Computed values

Task: estimate the r2SCAN meta-GGA result for the calcium iridium antimonide Ca2Ir2Sb [C2/c, monoclinic].
Answer: bulk modulus 91 GPa

Q: What does r2SCAN meta-GGA give for 193Ir Mössbauer spectroscopy of intermetallic Sc3Mg2Ir [Cmmm, orthorhombic]?
A: The isomer shift against Ir metal (Ir) is 1.82 mm/s.